Ag2Cr2TiSe6 (space group P-31m); HSE (remark: doubtful: it includes the strain energy of another functional's geometry); ΔHf -0.76 eV per atom
V2Pt2SSe7 (space group Pm), neutral Se vacancy (site 6 of 7), 24-atom cell; rVV10; mean density of states in a window of roughly ±0.4 eV centred on EF 0.438 states/eV per atom; spin polarisation in the vicinity of the Fermi level 36.33 %; net spin magnetisation per cell 1.991 μ_B; largest atomic spin magnetic moment 1.005 μ_B
YNbIr2Sb2 (space group Pmn21); TASK; hole effective mass (harmonic mean over directions) 0.479 mₑ
ScSb3Se4TeS (space group Pm); rev-vdW-DF2; ΔH_mix relative to ScSb3Se4Te2 (Pm) and ScSb3Se4S2 (Pm) 2.380 meV per atom
Pd3AuSn2Sb6 (space group R-3); N12; mean density of states in a window of roughly ±0.4 eV centred on EF 0.475 states/eV per atom
Ti2PtNi2 (space group P4/mbm), (100) surface, 13.4 Å film; DFT-LDA; mean density of states in a window of roughly ±0.2 eV centred on EF 0.753 states/eV per atom
Sc5Te8 (space group C2/m); HSE; mean density of states in a window of roughly ±0.4 eV centred on EF 0.247 states/eV per atom
ZrGeO4 (space group I41/a); HSE; ΔHf -2.72 eV per atom
IrO2 (space group P42/mnm), Mn substituting for Ir, 1 in 8; PBEsol+DMFT; largest persistent d-electron local moment in the paramagnet 2.955 μ_B; largest instantaneous d-electron local moment 3.154 μ_B
(11-20)-oriented Cd2In2O5 surface (space group R3m), 5.3 Å thick layer; r²SCAN; electron affinity χ 4.64 eV
SrMgZn (space group P-6m2); MS1; mean density of states in a window of roughly ±0.4 eV centred on EF 0.714 states/eV per atom
(0 0 1)-oriented Co3Si surface (space group Cmcm), 7.3 Å thick layer; r²SCAN; γ_surf 2.37 J m⁻²
(1 0 0)-oriented LaRu2Ge2 surface (space group I4/mmm), 4.3 Å thick layer; HSE12s; vacuum work function 4.17 eV
Pb4GeTe5 (space group I4), (100) surface, 15.0 Å film; DFT-LDA; ionization potential (IP) 4.96 eV
AsS (space group P2_12_12_1), O incorporated on the S sublattice (site 1 of 2), 1-in-16 replacement; TM (remark: doubtful: it includes the strain energy of another functional's geometry); substitution energy E_sub -1.28 eV
Zr3Ta2WC6 (space group P1); r²SCAN; mean density of states in a window of roughly ±0.4 eV centred on EF 0.291 states/eV per atom
Ti2Ir3Rh3 (space group P-6m2), neutral Ti monovacancy (site 1 of 2), vs. pure elements, 24 atoms/cell; r2SCAN+rVV10; E_f 4.82 eV
BaLa2RuO6 (space group R-3); r2SCAN+rVV10; largest atomic spin magnetic moment 1.356 μ_B
wurtzite-stannite Ag2ZnGeS4, Hg incorporated on the Zn sublattice, 1-in-4 replacement; r²SCAN; lattice parameter a 7.525 angstrom; b-axis length 7.099 angstrom; c 6.545 angstrom; average bond length at the dopant site (4 nearest neighbors) 2.564 angstrom; per-atom volume change ΔV/V0 1.812 %
CsK2AsO4 (space group I-42m), (100) surface, 9.6 Å film; r2SCAN+D3(BJ); ionization potential (IP) 5.56 eV
(11-20)-oriented Pt2SnBi surface (space group P-6m2), 4.2 Å thick layer; SevenNet-l3i5 (machine-learned potential); γ_surf 0.42 J m⁻²
2H-VS2, nanosheet, 3L; r2SCAN+rVV10; total magnetic moment per atom 0.33 μB/atom
Pd8AuSn2 (space group Immm), neutral Pd vacancy (next to 1 Au, 8 Pd and 3 Sn), 33-atom cell; GGA-PBEsol; mean density of states in a window of roughly ±0.4 eV centred on EF 0.466 states/eV per atom
YPtNi (space group P-62m); PET-OMat-S (machine-learned potential); K0 128 GPa
(11-20)-oriented Ba2RhNi surface (space group R3m), 8.5 Å thick layer; r2SCAN+rVV10; theoretical bandgap 0.00 eV
Rb2SrSn2Se4 (space group C2/m); rev-vdW-DF2 (remark: doubtful); hole effective mass (harmonic mean over directions) 0.567 mₑ
(1 0 0)-oriented Mg2AgAlSe4 surface (space group I-42m), 14.9 Å thick layer; r²SCAN; γ_surf 0.77 J m⁻²
Ga3AlP3As (space group Pmm2), (010) surface, 9.7 Å film; DFT-LDA; electron affinity χ 4.62 eV
(0 1 0)-oriented Sr3Al2Ge2 surface (space group Immm), 7.2 Å thick layer; HISS; theoretical bandgap 0.00 eV
kesterite Cu2ZnSnS4, Ru incorporated on the Zn sublattice, 1-in-5 replacement; GGA-PBEsol (remark: doubtful); net spin magnetisation per cell 0.302 μ_B; largest atomic spin magnetic moment 0.131 μ_B
In7P4As2Sb (space group Cm); r2SCAN+D3(BJ); theoretical E_gap (HOMO-LUMO) 0.000 eV
TiVWMn (space group F-43m); vdW-DF-C09; mean density of states in a window of roughly ±0.4 eV centred on EF 1.104 states/eV per atom